crystal & space group & theory & remark & result \\
\hline
CsAuCl2 & R-3m & r²SCAN+rVV10 & - & energy offset between the first and second valence bands 0.00 eV \\
MnPd5Au6 & Immm & r²SCAN & - & orbital-resolved DOS at E_F for Mn 3d (eV⁻¹ per Mn atom) 0.11; orbital-resolved DOS at E_F for Pd 4d (eV⁻¹ per Pd atom) 0.29; orbital-resolved DOS at E_F for Au 5d (eV⁻¹ per Au atom) 0.11 \\
monoclinic Sc2Rh2Zn & C2/c & r²SCAN & - & mean Bader atomic volume of scandium 11.3 Å^3; mean Bader atomic volume of rhodium 23.8 Å^3; mean Bader atomic volume of zinc 16.5 Å^3 \\
In4SbAs3 & P-43m & r²SCAN+rVV10 & - & Pugh ratio (K/G) 2.11; longitudinal wave velocity 4.01 km/s; S-wave velocity V_S 2.16 km/s; v_m 2.41 km/s; Debye temperature 232 K; lower limit of lattice thermal conductivity 0.48 W m⁻¹ K⁻¹ \\
tetragonal TiRh & P4/mmm & r²SCAN & - & Fermi-level density of states 1.12 per eV per atom \\
rhombohedral La8Ir3PTe3 & R-3m & r²SCAN+rVV10 & - & EFG tensor eigenvalue V_zz for P -0.17 ×10²¹ V/m²; phosphorus electric field gradient (EFG) asymmetry parameter 0.00; EFG tensor eigenvalue V_zz for Te -6.83 ×10²¹ V/m²; tellurium electric field gradient (EFG) asymmetry parameter 0.08 \\
tetragonal Ba3Cu & P4/mmm & r²SCAN & - & C_abs/V of a small sphere in water (400–700 nm) 36 μm²/μm³; C_abs/V of a small sphere in water (700–1350 nm) 9.9 μm²/μm³ \\
orthorhombic Mg3Au3Zn2 & Immm & r²SCAN & - & CIELAB lightness L* 92; CIELAB a* 0.00; CIELAB yellow-blue coordinate b* -1; C* value in CIELAB color space 1 \\
cubic Rb3VSe4 & I-43m & r²SCAN+rVV10 & - & cell volume per atom 33.7 Å3/atom \\
orthorhombic LiCuSe & Pnma & r²SCAN & - & Cu quadrupolar coupling magnitude 2.70 MHz; Cu NQR frequency ν_NQR (highest line) 1.36 MHz; EFG tensor eigenvalue V_zz for Se 11.8 ×10²¹ V/m²; selenium electric field gradient (EFG) asymmetry parameter 0.75 \\
Zr6As2O & C2/m & r²SCAN & - & elastic constant C46 6.6 GPa \\
monoclinic CaY2RhO6 & P2_1/c & r²SCAN shifted to the HSE06 gap & - & n (λ = 589 nm, E nearly ⊥ bc) 1.50; refractive index at 5° from [001] at a wavelength of 589 nm 1.71; index of refraction along b at a wavelength of 589 nm 2.13 \\
rhombohedral Lu3ScO6 & R-3 & r²SCAN & - & K_0 168 GPa \\
tetragonal La2Mo2N5 & P4/mmm & r²SCAN & metallic, and in good metals electrons carry most of the heat & Pugh ratio (K/G) 1.93; longitudinal wave velocity 6.80 km/s; S-wave velocity V_S 3.77 km/s; v_m 4.20 km/s; Debye temperature 524 K; lower limit of lattice thermal conductivity 1.4 W m⁻¹ K⁻¹ \\
AlTc3O12 & R3c & r²SCAN & - & closest Tc–O contact distance 1.67 Å; closest Al–O contact distance 1.88 Å \\
monoclinic Y2PtGa2 & C2/m & r²SCAN & - & number of electrons in occupied 4p states per Ga atom 2.4; barycentre of the filled part of the Ga 4p band referenced to the Fermi energy -2.21 eV \\
hexagonal Ca3Mn(SO4)2(OH)6·3H2O & P6_3/mmc & r²SCAN+U & - & Mn quadrupolar coupling magnitude 1.27 MHz; Mn NQR frequency ν_NQR (highest line) 0.380 MHz; EFG tensor eigenvalue V_zz for S 0.025 ×10²¹ V/m²; sulfur electric field gradient (EFG) asymmetry parameter 0.00; S quadrupolar coupling magnitude 0.042 MHz; S NQR frequency ν_NQR (highest line) 0.021 MHz \\
Rb2Al2O(AsO4)2 & P-1 & r²SCAN+SOC & - & valence-band spin splitting 0.00 meV; linear spin-splitting coefficient for holes 0.00 eV Å; magnitude of the conduction-band spin splitting 0.00 meV; coefficient α of the linear-in-k spin splitting in the conduction band 0.00 eV Å \\
tetragonal ZrPd9Au2 & P4/mmm & r²SCAN & - & unscreened intraband plasma energy 4.10 eV; lowest principal unscreened plasma frequency 3.94 eV; −ε_1/ε_2 at 633 nm 0.25; total solar absorptance of an opaque surface 36 %; fraction of daylight transmitted by a 10-nm-thick film 22 %; bandwidth of hyperbolic dispersion 0.00 eV \\
tetragonal La2YP2 & P4/mbm & r²SCAN+rVV10 & - & shear modulus μ 42.6 GPa; modulus of elasticity in tension 107 GPa; transverse contraction ratio 0.26; mass density 5.59 g/cm^3; bulk modulus 74.3 GPa; A_U 0.06 \\
Ta3Zn2N & P4132 & r²SCAN & - & interband contribution to ε_2 at 3 eV 15; interband contribution to ε_2 at 5 eV 9.2 \\
Rb2BaPa2S7 & I4/mmm & r²SCAN+rVV10 & - & energy offset between the first and second valence bands 0.00 eV \\
triclinic RbCu2MnCl8 & P-1 & r²SCAN+U+rVV10 shifted to the HSE06 gap & - & theoretical absorption onset relative to the band gap 0.11 eV; threshold energy for direct absorption of 10 per micrometer 2.47 eV; absorption coefficient at 589 nm from direct transitions 2.2 per μm; η_max of an ideal 0.5 μm thick solar cell (direct transitions only) 25.2 % \\
rhombohedral TiPt2Al4 & R-3m & r²SCAN & - & elastic constant C11 256 GPa; elastic constant C12 127 GPa; elastic constant C13 104 GPa; elastic constant C33 226 GPa; elastic constant C44 61.1 GPa; elastic constant C14 -13.4 GPa \\